Computed values

1. solid Hg(S2CNMe2)2, molecular crystal, space group C2/c, 2 formula units per primitive cell: rev-vdW-DF2 (remark: this method missed its lab check on differences between like compounds) ΔZPE of sublimation -3.7 kJ mol⁻¹